Mn3FeSn2F12 (C2) was studied in HSE06, where its max. atomic spin moment ms equals 4.441 μ_B.
Within HSE06, CoIrF6 (R-3) is found to have a max. atomic spin moment ms of 2.772 μ_B.